Relaxed structures from a DFT study of Au at the coincidence interface of Mo(110) with N-terminated TiN(111)

They can include metastable forms and reference structures, such as a clean host or a free molecule. Learned potentials proposed many of the starting structures, and made any amorphous part.

A periodic cell (AuMo82N52Ti39), relaxed in r2SCAN with the first 40 atoms held:
174
Lattice="7.2762 2.5725 0 -1.819 12.8626 0 -0.2757 -3.5504 21.373" pbc="T T T"
Ti 0.015 -1.74 17.378
Ti 2.944 -1.738 17.407
Ti 1.447 0.794 17.412
Ti 4.363 0.821 17.388
Ti 2.827 3.326 17.446
Ti 5.783 3.336 17.439
Ti 4.052 11.103 17.44
Ti -0.108 3.313 17.484
Ti 4.223 5.902 17.507
Ti -0.28 8.522 17.497
Ti 1.272 5.947 17.57
Ti 2.655 8.497 17.606
Ti 5.615 8.504 17.551
N -0.018 -0.075 18.58
N 2.939 -0.001 18.638
N 1.364 2.379 18.619
N 4.292 2.438 18.578
N 1.493 -2.5 18.743
N 5.896 0.07 18.739
N 2.763 4.922 18.721
N 5.657 4.893 18.734
N -0.099 4.889 18.769
N 4.308 7.502 18.804
N 2.532 10.395 18.79
N 5.403 10.395 18.83
N 1.118 7.726 18.938
Mo 1.327 3.854 20.045
Mo 0.167 -1.526 20.117
Mo 2.932 -1.48 20.129
Mo 4.039 3.883 20.07
Mo 5.771 6.43 20.092
Mo 2.882 6.502 20.074
Mo -0.609 1.146 20.228
Mo 2.06 1.147 20.243
Mo 4.737 1.131 20.185
Mo -0.511 8.806 20.2
Mo 3.935 11.397 20.162
Mo 0.17 6.25 20.304
Mo 4.79 8.903 20.287
Mo 2.164 9.014 20.381
Mo 1.48 3.45 1.012
Mo 4.193 3.451 1.036
Mo 6.917 3.45 1.046
Mo 6.011 6.04 0.974
Mo 0.542 6.064 1.004
Mo 3.264 6.06 0.969
Mo 2.383 8.626 1.019
Mo 5.094 8.646 1.011
Mo 2.352 0.898 1.079
Mo -0.365 8.6 1.098
Mo -1.279 11.195 1.119
Mo 1.459 11.174 1.125
Mo 4.192 11.167 1.107
Mo 3.278 13.783 1.146
Mo 2.382 4.771 3.249
Mo 0.534 2.196 3.271
Mo 3.261 2.205 3.303
Mo 5.985 2.206 3.314
Mo -0.339 4.761 3.259
Mo 5.094 4.766 3.267
Mo 1.487 7.328 3.272
Mo 4.22 7.337 3.251
Mo 0.558 9.894 3.314
Mo 3.297 9.892 3.303
Mo 6.035 9.888 3.301
Mo -0.37 12.48 3.303
Mo 2.361 12.477 3.317
Mo 5.099 12.469 3.325
Mo 2.381 0.904 5.505
Mo 1.477 3.491 5.501
Mo 4.183 3.522 5.532
Mo 6.941 3.489 5.489
Mo 0.59 6.044 5.508
Mo 3.319 6.09 5.461
Mo 6.041 6.055 5.508
Mo -0.359 8.613 5.512
Mo 2.378 8.617 5.498
Mo 5.113 8.612 5.506
Mo -1.272 11.178 5.502
Mo 1.457 11.173 5.511
Mo 4.184 11.177 5.511
Mo 3.29 13.752 5.507
Mo 1.422 -0.423 7.712
Mo 3.361 2.126 7.72
Mo 6.013 2.174 7.696
Mo -0.286 4.845 7.732
Mo 5.345 4.824 7.74
Mo -1.261 7.314 7.747
Mo 4.215 7.317 7.734
Mo 1.452 7.386 7.737
Mo 2.323 12.417 7.741
Mo 0.693 2.271 7.753
Au 2.569 4.836 7.845
Mo 0.511 9.883 7.763
Mo 3.282 9.863 7.761
Mo 5.044 12.433 7.757
Mo 1.189 5.895 10.022
Mo 2.675 8.434 10.044
Mo 5.556 8.445 10.032
Mo -0.231 8.46 10.038
Mo 4.173 11.032 10.026
Mo -1.608 11.064 10.019
Mo 1.284 11.052 10.026
Mo 1.558 0.741 10.074
Mo 4.543 0.769 10.051
Mo -0.174 3.329 10.072
Mo 2.795 3.254 10.076
Mo 5.795 3.293 10.07
Mo 4.183 5.882 10.072
N 3.026 -0.065 11.295
N 0.038 -0.045 11.292
N 1.336 2.523 11.33
N 4.313 2.529 11.312
N -0.219 5.069 11.333
N 2.709 5.074 11.333
N 5.668 5.074 11.346
N 1.218 7.593 11.335
N 4.137 7.605 11.345
N -0.207 10.193 11.312
N 2.697 10.178 11.324
N 5.595 10.168 11.335
N 4.158 12.777 11.293
Ti 1.505 -0.929 12.516
Ti 2.875 1.667 12.54
Ti 5.833 1.651 12.524
Ti 2.629 11.917 12.529
Ti -0.076 1.672 12.567
Ti 1.31 4.233 12.584
Ti 4.234 4.244 12.568
Ti -0.208 6.767 12.608
Ti 2.718 6.764 12.606
Ti 5.646 6.783 12.609
Ti -1.714 9.338 12.562
Ti 1.217 9.329 12.589
Ti 4.142 9.334 12.602
N 0.054 -1.797 13.731
N 1.442 0.775 13.724
N 4.387 0.777 13.721
N 5.765 3.355 13.734
N 1.173 11.056 13.75
N -0.128 3.363 13.785
N 2.814 3.356 13.761
N 1.264 5.928 13.812
N 4.203 5.93 13.802
N -0.241 8.48 13.793
N 2.682 8.48 13.808
N 5.61 8.491 13.814
N 4.102 11.051 13.771
Ti 0 -0.083 14.981
Ti 2.943 -0.09 14.982
Ti 5.873 -0.096 14.998
Ti 1.369 2.478 14.984
Ti 4.329 2.491 14.982
Ti 2.756 5.049 15.031
Ti 5.702 5.05 15.005
Ti -0.29 10.195 15.019
Ti -0.18 5.048 15.068
Ti 1.234 7.626 15.097
Ti 4.158 7.629 15.087
Ti 2.65 10.192 15.051
Ti 5.586 10.199 15.068
N 1.481 -0.927 16.184
N 4.416 -0.927 16.214
N -0.071 1.63 16.21
N 2.876 1.638 16.182
N 5.817 1.643 16.175
N 4.263 4.201 16.239
N -1.744 9.355 16.248
N 1.315 4.205 16.283
N -0.212 6.769 16.338
N 2.718 6.771 16.341
N 5.657 6.769 16.306
N 1.2 9.347 16.298
N 4.123 9.34 16.335

A periodic cell (AuMo82N52Ti39), relaxed in r2SCAN with the first 40 atoms held:
174
Lattice="7.2762 2.5725 0 -1.819 12.8626 0 -0.2757 -3.5504 21.373" pbc="T T T"
Ti 0.015 -1.74 17.378
Ti 2.944 -1.738 17.407
Ti 1.447 0.794 17.412
Ti 4.363 0.821 17.388
Ti 2.827 3.326 17.446
Ti 5.783 3.336 17.439
Ti 4.052 11.103 17.44
Ti -0.108 3.313 17.484
Ti 4.223 5.902 17.507
Ti -0.28 8.522 17.497
Ti 1.272 5.947 17.57
Ti 2.655 8.497 17.606
Ti 5.615 8.504 17.551
N -0.018 -0.075 18.58
N 2.939 -0.001 18.638
N 1.364 2.379 18.619
N 4.292 2.438 18.578
N 1.493 -2.5 18.743
N 5.896 0.07 18.739
N 2.763 4.922 18.721
N 5.657 4.893 18.734
N -0.099 4.889 18.769
N 4.308 7.502 18.804
N 2.532 10.395 18.79
N 5.403 10.395 18.83
N 1.118 7.726 18.938
Mo 1.327 3.854 20.045
Mo 0.167 -1.526 20.117
Mo 2.932 -1.48 20.129
Mo 4.039 3.883 20.07
Mo 5.771 6.43 20.092
Mo 2.882 6.502 20.074
Mo -0.609 1.146 20.228
Mo 2.06 1.147 20.243
Mo 4.737 1.131 20.185
Mo -0.511 8.806 20.2
Mo 3.935 11.397 20.162
Mo 0.17 6.25 20.304
Mo 4.79 8.903 20.287
Mo 2.164 9.014 20.381
Mo 1.464 3.442 1.003
Mo 4.178 3.448 1.029
Mo 6.902 3.445 1.042
Mo 5.997 6.038 0.963
Mo 0.529 6.059 0.998
Mo 3.25 6.057 0.964
Mo 2.367 8.622 1.013
Mo 5.077 8.64 1.005
Mo 2.335 0.892 1.073
Mo -0.381 8.595 1.093
Mo -1.292 11.19 1.113
Mo 1.442 11.171 1.117
Mo 4.175 11.162 1.102
Mo 3.264 13.777 1.141
Mo -0.368 4.749 3.242
Mo 2.349 4.752 3.243
Mo 4.189 7.316 3.243
Mo 0.501 2.187 3.269
Mo 3.227 2.187 3.287
Mo 5.962 2.19 3.292
Mo 5.059 4.753 3.26
Mo 1.465 7.313 3.265
Mo 0.531 9.885 3.306
Mo 3.268 9.885 3.286
Mo 6.005 9.882 3.279
Mo -0.401 12.47 3.297
Mo 2.331 12.472 3.306
Mo 5.067 12.464 3.318
Mo 2.33 0.893 5.499
Mo 1.432 3.473 5.482
Mo 4.159 3.474 5.481
Mo 6.885 3.466 5.493
Mo 0.541 6.024 5.476
Mo 3.26 6.031 5.492
Mo 5.987 6.037 5.492
Mo -0.398 8.598 5.485
Mo 2.347 8.588 5.482
Mo 5.067 8.589 5.463
Mo -1.325 11.175 5.493
Mo 1.425 11.178 5.485
Mo 4.143 11.177 5.494
Mo 3.238 13.742 5.502
Mo 5.922 9.809 7.62
Mo 0.535 9.948 7.639
Mo 1.357 -0.434 7.724
Mo 5.923 2.147 7.709
Mo 0.541 2.196 7.73
Mo 3.227 2.169 7.699
Mo -0.336 4.792 7.71
Mo 2.399 4.795 7.723
Mo 5.118 4.782 7.732
Mo 1.486 7.329 7.705
Mo 4.186 7.331 7.721
Mo 2.287 12.436 7.738
Mo 3.243 9.868 7.757
Mo 4.991 12.431 7.763
Au -0.235 8.461 9.601
Mo 4.567 0.753 10.041
Mo 1.306 11.057 10.02
Mo 1.594 0.762 10.062
Mo -0.148 3.316 10.063
Mo 2.843 3.307 10.063
Mo 5.874 3.307 10.068
Mo 1.261 5.887 10.086
Mo 4.184 5.891 10.065
Mo 2.663 8.415 10.078
Mo 5.539 8.441 10.061
Mo 4.175 11.005 10.061
Mo -1.586 11.065 10.058
N 3.049 -0.063 11.291
N 0.08 -0.035 11.296
N 1.372 2.542 11.315
N 4.369 2.537 11.289
N -0.21 5.069 11.343
N 5.688 5.098 11.339
N 2.683 10.166 11.339
N 4.164 12.767 11.3
N 2.751 5.066 11.351
N 4.155 7.603 11.37
N 5.548 10.139 11.447
N -0.199 10.285 11.429
N 1.297 7.569 11.483
Ti 1.522 -0.89 12.536
Ti 2.907 1.685 12.534
Ti 5.86 1.654 12.519
Ti 2.645 11.924 12.542
Ti -0.052 1.685 12.561
Ti 1.318 4.237 12.594
Ti 4.273 4.242 12.578
Ti -0.21 6.801 12.57
Ti 2.743 6.769 12.632
Ti 5.666 6.791 12.621
Ti -1.702 9.326 12.557
Ti 1.182 9.339 12.556
Ti 4.119 9.327 12.624
N 0.068 -1.791 13.738
N 1.463 0.81 13.744
N 4.405 0.783 13.72
N 5.788 3.354 13.735
N -0.111 3.368 13.793
N 2.832 3.366 13.761
N 1.277 5.926 13.823
N 4.236 5.921 13.829
N -0.239 8.482 13.812
N 2.674 8.471 13.843
N 5.613 8.494 13.826
N 1.184 11.068 13.766
N 4.105 11.05 13.785
Ti 0.009 -0.072 14.982
Ti 2.952 -0.08 14.991
Ti 5.879 -0.092 15.001
Ti 1.387 2.487 14.988
Ti 4.341 2.493 14.983
Ti 2.777 5.043 15.044
Ti 5.721 5.049 15.012
Ti -0.284 10.206 15.03
Ti -0.169 5.052 15.074
Ti 1.246 7.621 15.109
Ti 4.171 7.618 15.112
Ti 2.652 10.19 15.058
Ti 5.588 10.196 15.081
N 1.485 -0.922 16.186
N 4.419 -0.925 16.216
N -0.058 1.632 16.216
N 2.884 1.645 16.186
N 5.825 1.646 16.178
N 4.277 4.2 16.244
N 1.322 4.209 16.288
N -0.212 6.769 16.344
N 2.721 6.768 16.348
N 5.667 6.768 16.313
N 1.2 9.347 16.306
N 4.123 9.338 16.34
N -1.74 9.356 16.25

A periodic cell (AuMo82N52Ti39), relaxed in r2SCAN with the first 40 atoms held:
174
Lattice="7.2762 2.5725 0 -1.819 12.8626 0 -0.2757 -3.5504 21.373" pbc="T T T"
Ti 0.015 -1.74 17.378
Ti 2.944 -1.738 17.407
Ti 1.447 0.794 17.412
Ti 4.363 0.821 17.388
Ti 2.827 3.326 17.446
Ti 5.783 3.336 17.439
Ti 4.052 11.103 17.44
Ti -0.108 3.313 17.484
Ti 4.223 5.902 17.507
Ti -0.28 8.522 17.497
Ti 1.272 5.947 17.57
Ti 2.655 8.497 17.606
Ti 5.615 8.504 17.551
N -0.018 -0.075 18.58
N 2.939 -0.001 18.638
N 1.364 2.379 18.619
N 4.292 2.438 18.578
N 1.493 -2.5 18.743
N 5.896 0.07 18.739
N 2.763 4.922 18.721
N 5.657 4.893 18.734
N -0.099 4.889 18.769
N 4.308 7.502 18.804
N 2.532 10.395 18.79
N 5.403 10.395 18.83
N 1.118 7.726 18.938
Mo 1.327 3.854 20.045
Mo 0.167 -1.526 20.117
Mo 2.932 -1.48 20.129
Mo 4.039 3.883 20.07
Mo 5.771 6.43 20.092
Mo 2.882 6.502 20.074
Mo -0.609 1.146 20.228
Mo 2.06 1.147 20.243
Mo 4.737 1.131 20.185
Mo -0.511 8.806 20.2
Mo 3.935 11.397 20.162
Mo 0.17 6.25 20.304
Mo 4.79 8.903 20.287
Mo 2.164 9.014 20.381
Mo 1.463 3.449 1.007
Mo 4.178 3.457 1.036
Mo 6.898 3.454 1.047
Mo 5.997 6.044 0.968
Mo 0.528 6.067 1.007
Mo 3.249 6.065 0.971
Mo 2.367 8.628 1.017
Mo 5.076 8.645 1.016
Mo 2.335 0.901 1.077
Mo -0.38 8.601 1.101
Mo -1.29 11.196 1.118
Mo 1.442 11.177 1.123
Mo 4.172 11.169 1.109
Mo 3.263 13.784 1.145
Mo 2.349 4.769 3.245
Mo 0.497 2.211 3.289
Mo 3.228 2.203 3.293
Mo 5.964 2.2 3.297
Mo -0.363 4.763 3.257
Mo 5.066 4.776 3.27
Mo 1.462 7.327 3.285
Mo 4.194 7.335 3.254
Mo 0.536 9.888 3.324
Mo 3.262 9.897 3.298
Mo 6.003 9.9 3.283
Mo -0.404 12.481 3.301
Mo 2.327 12.479 3.317
Mo 5.07 12.47 3.33
Mo 2.329 0.91 5.502
Mo 1.448 3.501 5.498
Mo 4.17 3.498 5.479
Mo 6.889 3.49 5.498
Mo 0.539 6.046 5.505
Mo 3.26 6.049 5.493
Mo -0.402 8.609 5.521
Mo 2.358 8.608 5.519
Mo 5.094 8.641 5.461
Mo -1.318 11.181 5.501
Mo 1.403 11.185 5.505
Mo 4.139 11.187 5.507
Mo 3.237 13.753 5.504
Mo 5.977 6.081 5.551
Mo 1.353 -0.424 7.721
Mo 5.939 2.142 7.699
Mo 0.596 2.234 7.742
Mo 3.254 2.196 7.699
Mo -0.228 4.816 7.745
Mo 2.499 4.873 7.734
Mo 1.413 7.383 7.74
Mo 3.146 9.951 7.745
Mo 2.249 12.454 7.747
Mo 5.215 4.761 7.773
Au 4.221 7.407 7.839
Mo 0.445 9.866 7.76
Mo 5.932 9.851 7.757
Mo 4.996 12.426 7.757
Mo 4.562 0.779 10.05
Mo -0.226 8.443 10.023
Mo 2.683 8.447 10.013
Mo -1.595 11.049 10.012
Mo 4.184 11.012 10.024
Mo 1.277 11.059 10.028
Mo 1.6 0.748 10.058
Mo -0.139 3.311 10.082
Mo 2.828 3.294 10.059
Mo 5.856 3.292 10.066
Mo 4.205 5.833 10.08
Mo 1.27 5.878 10.063
Mo 5.632 8.45 10.083
N 0.079 -0.054 11.286
N 3.048 -0.069 11.296
N 1.377 2.521 11.331
N 4.352 2.542 11.299
N 2.754 5.063 11.347
N 5.691 5.072 11.344
N 1.244 7.615 11.331
N 4.146 7.617 11.347
N -0.2 10.178 11.311
N 2.698 10.159 11.312
N 5.61 10.168 11.341
N 4.171 12.767 11.29
N -0.185 5.054 11.359
Ti 1.524 -0.927 12.519
Ti 5.855 1.643 12.508
Ti 2.901 1.667 12.527
Ti 2.647 11.909 12.53
Ti -0.056 1.67 12.564
Ti 1.324 4.229 12.598
Ti 4.266 4.233 12.592
Ti -0.193 6.768 12.616
Ti 2.736 6.782 12.604
Ti 5.648 6.788 12.594
Ti -1.7 9.333 12.57
Ti 1.228 9.335 12.589
Ti 4.152 9.322 12.596
N 0.068 -1.802 13.729
N 1.459 0.777 13.721
N 4.404 0.776 13.717
N 5.784 3.347 13.735
N 1.184 11.056 13.75
N -0.115 3.361 13.785
N 2.829 3.351 13.762
N 1.282 5.929 13.814
N 4.216 5.931 13.806
N -0.229 8.478 13.796
N 2.693 8.482 13.811
N 5.623 8.49 13.814
N 4.113 11.049 13.772
Ti 0.007 -0.086 14.975
Ti 2.952 -0.093 14.978
Ti 5.88 -0.095 14.999
Ti 1.389 2.474 14.989
Ti 4.34 2.491 14.982
Ti 2.769 5.048 15.034
Ti 5.718 5.049 15.007
Ti -0.28 10.193 15.019
Ti -0.168 5.047 15.069
Ti 1.242 7.625 15.098
Ti 4.171 7.626 15.089
Ti 2.657 10.193 15.05
Ti 5.592 10.2 15.068
N 1.485 -0.928 16.184
N 4.42 -0.927 16.213
N -0.063 1.628 16.209
N 2.885 1.634 16.183
N 5.824 1.642 16.176
N 4.271 4.201 16.239
N -1.739 9.356 16.249
N 1.321 4.204 16.283
N -0.208 6.769 16.338
N 2.724 6.771 16.341
N 5.662 6.768 16.307
N 1.205 9.347 16.3
N 4.127 9.34 16.335

A periodic cell (AuMo82N52Ti39), relaxed in r2SCAN with the first 40 atoms held:
174
Lattice="7.2762 2.5725 0 -1.819 12.8626 0 -0.2757 -3.5504 21.373" pbc="T T T"
Ti 0.015 -1.74 17.378
Ti 2.944 -1.738 17.407
Ti 1.447 0.794 17.412
Ti 4.363 0.821 17.388
Ti 2.827 3.326 17.446
Ti 5.783 3.336 17.439
Ti 4.052 11.103 17.44
Ti -0.108 3.313 17.484
Ti 4.223 5.902 17.507
Ti -0.28 8.522 17.497
Ti 1.272 5.947 17.57
Ti 2.655 8.497 17.606
Ti 5.615 8.504 17.551
N -0.018 -0.075 18.58
N 2.939 -0.001 18.638
N 1.364 2.379 18.619
N 4.292 2.438 18.578
N 1.493 -2.5 18.743
N 5.896 0.07 18.739
N 2.763 4.922 18.721
N 5.657 4.893 18.734
N -0.099 4.889 18.769
N 4.308 7.502 18.804
N 2.532 10.395 18.79
N 5.403 10.395 18.83
N 1.118 7.726 18.938
Mo 1.327 3.854 20.045
Mo 0.167 -1.526 20.117
Mo 2.932 -1.48 20.129
Mo 4.039 3.883 20.07
Mo 5.771 6.43 20.092
Mo 2.882 6.502 20.074
Mo -0.609 1.146 20.228
Mo 2.06 1.147 20.243
Mo 4.737 1.131 20.185
Mo -0.511 8.806 20.2
Mo 3.935 11.397 20.162
Mo 0.17 6.25 20.304
Mo 4.79 8.903 20.287
Mo 2.164 9.014 20.381
Mo 1.459 3.452 1.008
Mo 4.17 3.457 1.033
Mo 6.892 3.455 1.047
Mo 5.989 6.045 0.968
Mo 0.522 6.068 1.007
Mo 3.245 6.064 0.968
Mo 2.361 8.627 1.021
Mo 5.07 8.649 1.015
Mo 2.33 0.901 1.076
Mo -0.39 8.603 1.101
Mo -1.299 11.198 1.114
Mo 1.435 11.176 1.127
Mo 4.168 11.17 1.108
Mo 3.258 13.784 1.145
Mo -0.381 4.764 3.243
Mo 0.491 2.205 3.276
Mo 3.214 2.199 3.29
Mo 5.948 2.201 3.295
Mo 2.342 4.774 3.254
Mo 5.041 4.779 3.279
Mo 1.457 7.327 3.272
Mo 4.181 7.332 3.264
Mo 0.513 9.895 3.314
Mo 3.257 9.899 3.292
Mo 5.988 9.893 3.297
Mo -0.419 12.479 3.3
Mo 2.317 12.476 3.32
Mo 5.061 12.465 3.338
Mo 2.311 0.901 5.498
Mo 5.032 0.894 5.5
Mo 1.428 3.496 5.486
Mo 4.146 3.498 5.488
Mo 6.867 3.488 5.49
Mo 0.514 6.039 5.478
Mo 3.236 6.073 5.547
Mo 5.983 6.07 5.512
Mo -0.398 8.604 5.53
Mo 2.344 8.632 5.471
Mo 5.062 8.613 5.507
Mo -1.345 11.186 5.5
Mo 1.386 11.184 5.502
Mo 4.115 11.18 5.516
Mo 1.321 -0.406 7.725
Mo 0.542 2.224 7.725
Mo 3.215 2.158 7.699
Mo 5.894 2.159 7.699
Mo 5.152 4.816 7.741
Mo -0.256 4.875 7.73
Mo 5.893 9.934 7.741
Mo 2.229 12.422 7.743
Mo 2.469 4.776 7.765
Au 1.409 7.398 7.835
Mo 4.263 7.36 7.764
Mo 3.153 9.828 7.765
Mo 0.359 9.947 7.753
Mo 4.941 12.433 7.762
Mo 4.59 0.763 10.023
Mo -0.199 8.444 10.009
Mo 1.304 11.025 10.013
Mo 4.162 11.02 10.016
Mo -1.61 11.074 10.025
Mo 1.607 0.761 10.072
Mo -0.136 3.305 10.059
Mo 2.866 3.289 10.064
Mo 5.885 3.301 10.066
Mo 1.283 5.819 10.078
Mo 4.205 5.877 10.09
Mo 5.633 8.446 10.055
Mo 2.73 8.454 10.089
N 0.089 -0.052 11.295
N 3.066 -0.082 11.281
N 1.382 2.538 11.315
N 4.381 2.527 11.295
N 5.713 5.079 11.348
N 1.237 7.599 11.345
N -0.198 10.169 11.299
N 2.711 10.172 11.335
N 5.619 10.183 11.324
N 4.172 12.761 11.295
N -0.173 5.052 11.352
N 2.757 5.056 11.357
N 4.179 7.614 11.358
Ti 1.536 -0.937 12.514
Ti 2.912 1.66 12.517
Ti 5.864 1.653 12.517
Ti 2.655 11.913 12.544
Ti -0.042 1.668 12.553
Ti 1.329 4.223 12.606
Ti 4.279 4.237 12.582
Ti -0.185 6.771 12.606
Ti 2.727 6.781 12.598
Ti 5.668 6.786 12.614
Ti -1.696 9.331 12.565
Ti 1.232 9.32 12.584
Ti 4.162 9.336 12.609
N 0.076 -1.801 13.729
N 1.47 0.775 13.718
N 4.41 0.775 13.717
N 5.791 3.351 13.735
N 2.841 3.35 13.758
N -0.11 3.355 13.788
N 1.286 5.928 13.814
N 4.222 5.93 13.803
N -0.226 8.479 13.795
N 2.7 8.479 13.811
N 5.632 8.492 13.817
N 4.121 11.049 13.777
N 1.188 11.053 13.75
Ti 0.014 -0.085 14.973
Ti 2.954 -0.09 14.982
Ti 5.886 -0.098 14.997
Ti 1.391 2.476 14.985
Ti 4.343 2.485 14.98
Ti 2.777 5.048 15.035
Ti 5.725 5.046 15.009
Ti -0.277 10.195 15.024
Ti 2.66 10.194 15.046
Ti -0.162 5.048 15.073
Ti 1.248 7.623 15.097
Ti 4.175 7.626 15.091
Ti 5.596 10.199 15.071
N 1.488 -0.928 16.183
N 4.422 -0.926 16.215
N -0.058 1.627 16.21
N 2.886 1.636 16.182
N 5.826 1.643 16.175
N 4.275 4.199 16.237
N -1.737 9.355 16.249
N 1.324 4.203 16.282
N -0.206 6.769 16.339
N 2.726 6.771 16.342
N 5.665 6.768 16.307
N 1.208 9.346 16.301
N 4.128 9.34 16.335

A slab (AuMo82N52Ti39), relaxed in r2SCAN with the first 40 atoms held:
174
Lattice="7.2762 2.5725 0 -1.819 12.8626 0 0 0 32.88" pbc="T T F"
Ti 1.447 0.794 12.41
Ti 2.827 3.326 12.444
Ti 5.783 3.336 12.438
Ti 1.125 11.125 12.406
Ti 4.052 11.103 12.439
Ti 2.544 13.684 12.387
Ti 5.472 13.695 12.376
Ti -0.108 3.313 12.483
Ti 4.223 5.902 12.506
Ti -0.28 8.522 12.495
Ti 5.615 8.504 12.55
Ti 1.272 5.947 12.568
Ti 2.655 8.497 12.605
N 1.364 2.379 13.618
N 4.292 2.438 13.577
N 1.12 12.862 13.637
N 5.439 15.36 13.578
N 2.763 4.922 13.72
N 5.657 4.893 13.733
N -0.326 10.363 13.742
N 4.077 12.933 13.737
N -0.099 4.889 13.768
N 4.308 7.502 13.803
N 2.532 10.395 13.789
N 5.403 10.395 13.829
N 1.118 7.726 13.937
Mo 1.327 3.854 15.044
Mo 4.039 3.883 15.068
Mo 5.771 6.43 15.09
Mo 2.882 6.502 15.072
Mo 1.113 11.383 15.127
Mo 5.624 13.909 15.115
Mo 2.06 1.147 15.241
Mo 6.667 3.719 15.226
Mo -0.511 8.806 15.199
Mo 3.935 11.397 15.161
Mo 2.918 13.994 15.183
Mo 0.17 6.25 15.302
Mo 4.79 8.903 15.285
Mo 2.164 9.014 15.379
N 1.363 2.516 6.519
N 4.303 2.508 6.507
N 5.698 5.094 6.539
N -0.303 10.194 6.533
N 1.09 12.778 6.503
N 4.032 12.771 6.515
N 5.425 15.36 6.501
N -0.176 5.085 6.577
N 2.76 5.092 6.558
N 1.231 7.635 6.587
N 4.165 7.645 6.587
N 2.636 10.193 6.556
N 5.572 10.198 6.574
Ti -0.105 1.63 7.283
Ti 2.834 1.625 7.274
Ti 1.299 4.21 7.331
Ti 4.235 4.208 7.304
Ti -0.384 11.911 7.28
Ti 2.557 11.912 7.297
Ti 5.499 11.915 7.321
Ti 3.953 14.485 7.274
Ti -0.235 6.782 7.385
Ti 2.702 6.784 7.379
Ti 5.639 6.787 7.36
Ti 1.163 9.346 7.35
Ti 4.104 9.349 7.372
N 1.432 0.797 8.808
N 2.82 3.378 8.849
N 5.766 3.375 8.823
N 1.159 11.055 8.845
N 2.554 13.647 8.806
N 5.497 13.635 8.82
N -0.118 3.372 8.877
N 1.287 5.933 8.917
N 4.218 5.938 8.902
N -0.246 8.485 8.899
N 2.691 8.492 8.92
N 5.625 8.498 8.921
N 4.093 11.053 8.874
Ti 1.372 2.464 9.946
Ti 5.439 15.339 9.95
Ti 4.321 2.475 9.951
Ti 5.705 5.049 9.968
Ti 2.76 5.056 10.002
Ti -0.303 10.202 9.984
Ti 2.642 10.196 10.017
Ti 5.59 10.205 10.049
Ti 1.106 12.769 9.954
Ti 4.034 12.773 9.965
Ti -0.167 5.067 10.06
Ti 1.248 7.635 10.095
Ti 4.176 7.643 10.088
N -0.066 1.634 11.197
N 2.874 1.64 11.173
N 4.272 4.204 11.227
N -0.345 11.934 11.176
N 2.589 11.936 11.207
N 5.526 11.936 11.243
N 3.993 14.505 11.169
N 1.329 4.204 11.272
N -0.211 6.778 11.333
N 2.728 6.773 11.337
N 5.67 6.769 11.3
N 1.194 9.359 11.294
N 4.12 9.353 11.329
Mo 2.982 2.505 17.339
Mo 5.729 2.486 17.342
Mo 0.26 2.509 17.376
Mo 2.099 5.072 17.389
Mo 4.809 5.088 17.383
Mo -0.625 12.755 17.376
Mo 2.093 12.761 17.409
Mo 4.811 12.761 17.418
Mo -0.646 5.046 17.469
Mo 1.177 7.623 17.494
Mo 3.91 7.615 17.483
Mo 0.249 10.209 17.451
Mo 2.995 10.228 17.516
Mo 5.717 10.215 17.494
Mo 2.083 1.204 19.626
Mo 1.201 3.767 19.638
Mo 3.925 3.768 19.628
Mo 6.643 3.772 19.621
Mo 2.976 14.068 19.647
Mo 0.274 6.334 19.681
Mo 3.01 6.335 19.659
Mo 5.74 6.333 19.655
Mo -0.666 8.915 19.671
Mo 2.068 8.916 19.689
Mo 4.808 8.912 19.694
Mo -1.582 11.496 19.662
Mo 1.144 11.496 19.665
Mo 3.88 11.501 19.684
Mo 0.262 2.478 21.861
Mo 2.986 2.479 21.88
Mo 5.71 2.469 21.901
Mo 2.093 5.04 21.88
Mo 4.815 5.047 21.864
Mo -0.642 5.053 21.878
Mo 1.177 7.631 21.891
Mo 3.907 7.625 21.888
Mo 0.255 10.218 21.894
Mo 2.99 10.208 21.882
Mo 5.721 10.213 21.898
Mo -0.655 12.785 21.87
Mo 2.078 12.807 21.889
Mo 4.812 12.789 21.89
Mo 2.109 1.195 24.11
Mo 1.18 3.782 24.096
Mo 3.934 3.757 24.132
Mo 6.636 3.796 24.061
Mo 0.277 6.343 24.12
Mo 3.006 6.343 24.123
Mo 5.739 6.351 24.142
Mo -0.672 8.909 24.115
Mo 2.075 8.918 24.146
Mo 4.809 8.914 24.14
Mo 1.15 11.486 24.06
Mo 3.848 11.491 24.081
Mo -1.58 11.567 24.187
Mo 2.992 14.041 24.166
Mo 0.312 2.438 26.232
Mo 3.007 2.602 26.188
Mo 2.107 5.053 26.232
Mo 4.874 5.068 26.203
Mo 1.179 7.62 26.248
Mo 3.882 7.653 26.248
Mo 5.742 10.119 26.213
Mo 0.212 10.228 26.194
Mo 2.927 10.222 26.193
Mo -0.622 5.052 26.263
Mo 0.467 12.743 26.412
Au 4.533 12.695 26.429
Mo 5.322 15.367 26.436
